Calculated properties

HfTaNiSi2 (No. 12) / r²SCAN / Si 3p orbital occupancy per atom: 3.0 / silicon 3p band centre (filled states only, Fermi level at zero): -4.21 eV
Rb2LiGeBr5 (Cmc21) / r2SCAN+rVV10 / Rb 4p orbital occupancy per atom: 6.0 / occupied Rb 4p band center relative to the valence band maximum: -9.54 eV / Ge 4s orbital occupancy per atom: 2.0 / occupied Ge 4s band center relative to the valence band maximum: -5.99 eV / Ge 4p orbital occupancy per atom: 1.6 / Br 4p orbital occupancy per atom: 5.6
Ca3USc2As6 (C2/m) / r²SCAN / As 4p orbital occupancy per atom: 4.2 / occupied As 4p band center relative to the valence band maximum: -1.51 eV
ScSnMoO6 (P42nm) / r2SCAN+U / Sc 3d orbital occupancy per atom: 1.1 / occupied Sc 3d band center relative to the valence band maximum: -3.41 eV / Sn 5s orbital occupancy per atom: 0.6 / occupied Sn 5s band center relative to the valence band maximum: -6.97 eV / Sn 5p orbital occupancy per atom: 0.8 / occupied Sn 5p band center relative to the valence band maximum: -4.69 eV
TaNbRuRh (I-4m2) / r²SCAN / Ta 5d orbital occupancy per atom: 3.8 / tantalum 5d band centre (filled states only, Fermi level at zero): -2.78 eV / Nb 4d orbital occupancy per atom: 4.1 / niobium 4d band centre (filled states only, Fermi level at zero): -2.74 eV / Ru 4d orbital occupancy per atom: 7.3 / ruthenium 4d band centre (filled states only, Fermi level at zero): -2.77 eV
BaBiAs (No. 11) / r2SCAN+rVV10 / Ba 5p orbital occupancy per atom: 6.0 / barium 5p band centre (filled states only, Fermi level at zero): -13.57 eV / Bi 6s orbital occupancy per atom: 1.8 / bismuth 6s band centre (filled states only, Fermi level at zero): -10.34 eV / Bi 6p orbital occupancy per atom: 3.6 / bismuth 6p band centre (filled states only, Fermi level at zero): -1.88 eV
TiAu2Zn (No. 225) / r²SCAN / Ti 3d orbital occupancy per atom: 3.1 / titanium 3d band centre (filled states only, Fermi level at zero): -2.08 eV / Au 5d orbital occupancy per atom: 9.6 / gold 5d band centre (filled states only, Fermi level at zero): -5.21 eV / Zn 3d orbital occupancy per atom: 10 / zinc 3d band centre (filled states only, Fermi level at zero): -7.67 eV
Ba2IrAuGe (No. 129) / r²SCAN / Ba 5p orbital occupancy per atom: 6.0 / barium 5p band centre (filled states only, Fermi level at zero): -14.18 eV / Ir 5d orbital occupancy per atom: 8.2 / iridium 5d band centre (filled states only, Fermi level at zero): -3.13 eV / Au 5d orbital occupancy per atom: 9.8 / gold 5d band centre (filled states only, Fermi level at zero): -4.95 eV
A-site-ordered spinel LiInCr4S8 / r²SCAN / In 5s orbital occupancy per atom: 0.9 / occupied In 5s band center relative to the valence band maximum: -6.87 eV / In 5p orbital occupancy per atom: 1.5 / Cr 3d orbital occupancy per atom: 4.7 / occupied Cr 3d band center relative to the valence band maximum: -1.94 eV / S 3p orbital occupancy per atom: 4.7
Ni3SiB (No. 12) / r²SCAN / Ni 3d orbital occupancy per atom: 8.8 / nickel 3d band centre (filled states only, Fermi level at zero): -2.72 eV / Si 3p orbital occupancy per atom: 3.0 / silicon 3p band centre (filled states only, Fermi level at zero): -5.40 eV / B 2p orbital occupancy per atom: 2.8 / boron 2p band centre (filled states only, Fermi level at zero): -6.03 eV
Rb2Sr2NpS6 (No. 12) / r2SCAN+rVV10 / Rb 4p orbital occupancy per atom: 6.0 / occupied Rb 4p band center relative to the valence band maximum: -10.07 eV / Np 6d orbital occupancy per atom: 2.8 / Np 5f orbital occupancy per atom: 3.9 / occupied Np 5f band center relative to the valence band maximum: -0.93 eV / S 3p orbital occupancy per atom: 4.9
YbRhB4 (No. 55) / r²SCAN / B 2p orbital occupancy per atom: 2.4 / boron 2p band centre (filled states only, Fermi level at zero): -4.68 eV
C12H12AlCl2N (No. 4) / r2SCAN+rVV10 / C 2p orbital occupancy per atom: 2.9 / occupied C 2p band center relative to the valence band maximum: -4.58 eV / Cl 3p orbital occupancy per atom: 5.5 / occupied Cl 3p band center relative to the valence band maximum: -2.51 eV
CaRh2Bi2 (No. 11) / r²SCAN / Rh 4d orbital occupancy per atom: 8.6 / rhodium 4d band centre (filled states only, Fermi level at zero): -2.20 eV / Bi 6s orbital occupancy per atom: 1.7 / bismuth 6s band centre (filled states only, Fermi level at zero): -11.46 eV / Bi 6p orbital occupancy per atom: 3.4 / bismuth 6p band centre (filled states only, Fermi level at zero): -3.45 eV
InTe2Se (No. 11) / r2SCAN+rVV10 / In 5s orbital occupancy per atom: 1.2 / indium 5s band centre (filled states only, Fermi level at zero): -5.94 eV / In 5p orbital occupancy per atom: 1.6 / Te 5s orbital occupancy per atom: 1.9 / tellurium 5s band centre (filled states only, Fermi level at zero): -11.46 eV / Te 5p orbital occupancy per atom: 4.0
Cs3Li2UCl9 (No. 164) / r2SCAN+U / Cs 5p orbital occupancy per atom: 6.0 / occupied Cs 5p band center relative to the valence band maximum: -6.90 eV / U 6d orbital occupancy per atom: 2.2 / U 5f orbital occupancy per atom: 2.8 / occupied U 5f band center relative to the valence band maximum: -0.84 eV / Cl 3p orbital occupancy per atom: 5.6
C16H12BrNO3 (No. 4) / r2SCAN+rVV10 / C 2p orbital occupancy per atom: 2.7 / occupied C 2p band center relative to the valence band maximum: -4.56 eV / H 1s orbital occupancy per atom: 0.7 / occupied H 1s band center relative to the valence band maximum: -5.52 eV / O 2p orbital occupancy per atom: 4.5 / occupied O 2p band center relative to the valence band maximum: -3.59 eV
TlAgAcCl5 (C2/c) / r2SCAN+rVV10 / Ac 5f orbital occupancy per atom: 0.4 / occupied Ac 5f band center relative to the valence band maximum: -2.05 eV / Cl 3p orbital occupancy per atom: 5.4 / occupied Cl 3p band center relative to the valence band maximum: -2.19 eV
TiMnFeSb (No. 216) / r²SCAN / Ti 3d orbital occupancy per atom: 3.1 / titanium 3d band centre (filled states only, Fermi level at zero): -2.19 eV / Mn 3d orbital occupancy per atom: 5.9 / manganese 3d band centre (filled states only, Fermi level at zero): -2.84 eV / Fe 3d orbital occupancy per atom: 6.9 / iron 3d band centre (filled states only, Fermi level at zero): -2.73 eV
Ti8NiAg3 (No. 123) / r²SCAN / Ti 3d orbital occupancy per atom: 2.9 / titanium 3d band centre (filled states only, Fermi level at zero): -1.43 eV / Ni 3d orbital occupancy per atom: 8.8 / nickel 3d band centre (filled states only, Fermi level at zero): -2.63 eV / Ag 4d orbital occupancy per atom: 9.7 / silver 4d band centre (filled states only, Fermi level at zero): -5.41 eV
Sr5Cr5O14 (No. 166) / r2SCAN+U / Cr 3d orbital occupancy per atom: 4.1 / chromium 3d band centre (filled states only, Fermi level at zero): -3.31 eV / O 2p orbital occupancy per atom: 5.1 / oxygen 2p band centre (filled states only, Fermi level at zero): -3.65 eV
TlPO3 (P21/c) / r²SCAN / Tl 6s orbital occupancy per atom: 1.9 / occupied Tl 6s band center relative to the valence band maximum: -2.12 eV / Tl 6p orbital occupancy per atom: 0.5 / occupied Tl 6p band center relative to the valence band maximum: -3.13 eV / P 3p orbital occupancy per atom: 1.2 / occupied P 3p band center relative to the valence band maximum: -5.87 eV
Hf2V3Mo (No. 166) / r²SCAN / Hf 5d orbital occupancy per atom: 3.0 / hafnium 5d band centre (filled states only, Fermi level at zero): -1.33 eV / V 3d orbital occupancy per atom: 3.9 / vanadium 3d band centre (filled states only, Fermi level at zero): -1.17 eV / Mo 4d orbital occupancy per atom: 5.6 / molybdenum 4d band centre (filled states only, Fermi level at zero): -1.91 eV
LuPbH (No. 187) / r²SCAN / Lu 5d orbital occupancy per atom: 2.2 / lutetium 5d band centre (filled states only, Fermi level at zero): -3.26 eV / Lu 4f orbital occupancy per atom: 14 / lutetium 4f band centre (filled states only, Fermi level at zero): -5.35 eV / Pb 6s orbital occupancy per atom: 1.5 / lead 6s band centre (filled states only, Fermi level at zero): -8.77 eV
CuSnAs2 (No. 122) / r²SCAN / Cu 3d orbital occupancy per atom: 9.7 / copper 3d band centre (filled states only, Fermi level at zero): -2.94 eV / Sn 5s orbital occupancy per atom: 1.4 / tin 5s band centre (filled states only, Fermi level at zero): -7.66 eV / Sn 5p orbital occupancy per atom: 2.2 / As 4s orbital occupancy per atom: 1.7
Cs2K3CuSb2 (No. 166) / r2SCAN+rVV10 / Cs 5p orbital occupancy per atom: 6.0 / occupied Cs 5p band center relative to the valence band maximum: -9.75 eV / K 3p orbital occupancy per atom: 6.0 / occupied K 3p band center relative to the valence band maximum: -14.91 eV / Cu 3d orbital occupancy per atom: 9.9 / occupied Cu 3d band center relative to the valence band maximum: -1.84 eV
TlCu4F7 (No. 71) / r2SCAN+U / F 2p orbital occupancy per atom: 5.7 / fluorine 2p band centre (filled states only, Fermi level at zero): -5.74 eV
BaPtBi (No. 187) / r2SCAN+rVV10 / Ba 5p orbital occupancy per atom: 6.0 / barium 5p band centre (filled states only, Fermi level at zero): -13.39 eV / Pt 5d orbital occupancy per atom: 9.3 / platinum 5d band centre (filled states only, Fermi level at zero): -2.51 eV / Bi 6s orbital occupancy per atom: 1.8 / bismuth 6s band centre (filled states only, Fermi level at zero): -10.82 eV
RbPo (No. 55) / r2SCAN+rVV10 / Rb 4p orbital occupancy per atom: 6.0 / occupied Rb 4p band center relative to the valence band maximum: -11.75 eV / Po 6p orbital occupancy per atom: 4.7 / occupied Po 6p band center relative to the valence band maximum: -1.73 eV
NaTlTiO3 (C2/c) / r²SCAN / O 2p orbital occupancy per atom: 4.9 / occupied O 2p band center relative to the valence band maximum: -2.04 eV
Ta2NbMoS8 (Pmm2) / r2SCAN+rVV10 / Ta 5d orbital occupancy per atom: 3.8 / Nb 4d orbital occupancy per atom: 4.0 / Mo 4d orbital occupancy per atom: 5.1 / molybdenum 4d band centre (filled states only, Fermi level at zero): -2.89 eV / S 3p orbital occupancy per atom: 4.4 / sulfur 3p band centre (filled states only, Fermi level at zero): -3.13 eV
CaTi2O4 (No. 62) / r2SCAN+U / Ti 3d orbital occupancy per atom: 2.2 / occupied Ti 3d band center relative to the valence band maximum: -3.47 eV / O 2p orbital occupancy per atom: 5.1 / occupied O 2p band center relative to the valence band maximum: -4.95 eV